crystal, space group, system, theory, maximum dynamically screened moment of a d shell in the paramagnetic state [Bohr magnetons], largest instantaneous d-shell magnetic moment [Bohr magnetons]
FeCuAl, P4/nmm, "(100) surface, 5.8 Å film", PBEsol+DMFT, 2.576, 2.751
trigonal V8Ga2C3N3, P-3m1, -, PBEsol+DMFT, 0.396, 1.835